- a free-standing (100) film of 6 cation layers cut from β (C2/m) Ga2O3, indexed on a 12.2 × 3.0 × 5.8 Å cell, 2×1 cell, bare, doped with 1 Mg for Ga and 1 interstitial H per 35 Å² cell, dopants in the second cation layer: r²SCAN on r²SCAN+rVV10 geometries (remark: not checked against measurements) solution energy (taking up rock-salt MgO and H2O and giving off β-Ga2O3) -0.117 eV per Mg, ΔE_vac(doped) − ΔE_vac(undoped) with ΔE_vac taken as dopant-side face minus far face 0.10 eV
- clean Ru(0001), C atom (bonded to 3 H and C; one of 4 alike) of intact adsorbed Hf(OEt)4, surface coverage 0.63 nm⁻²: RPBE ΔSCF on r²SCAN+rVV10 geometries (remark: not checked against measurements) core-level C 1s binding-energy shift (relative to C bonded to 3 H and C in gaseous Hf(OEt)4, after adding the adsorbate-free surface's work function) -1.06 eV
- amorphous SiO2 with a surface OH concentration of 4.1 × 10¹⁴ cm⁻², etch step (*O)2Si(OH)2 + HF(g) → (*O)SiF(OH)2 + *OH (HF breaking the Si-O back bond), Si site with initial Si–O bond lengths of 1.60, 1.63, 1.64 and 1.64 Å, cell area 1.45 nm²: r²SCAN+rVV10 (remark: one patch of a glass that a learned potential made; one site of one small amorphous model; the surface is metastable, as it has a lower form) ZPVE correction to ΔE_rxn (product relative to separated reactants) 0.07 eV
- amorphous oxide of In and Ga in the atomic ratio 1:1, O atom (bonded to 1 In and 2 Ga; 2.62 Å from the defect) at interstitial H (charge +1; as a hydroxyl; nearest metals Ga at 2.4 Å, Ga at 2.5 Å, Ga at 2.5 Å, Ga at 2.6 Å and In at 3.2 Å): r²SCAN (remark: not checked against measurements; a learned potential made the glass; without the cell's charged background, about 0.2 eV higher per unit of positive charge; with the core hole its sign may differ) initial-state O 1s core-level binding energy shift relative to the O average in the defect-free film -0.12 eV, ΔE_B(O 1s, initial state) with respect to the same site in the defect-free cell 0.11 eV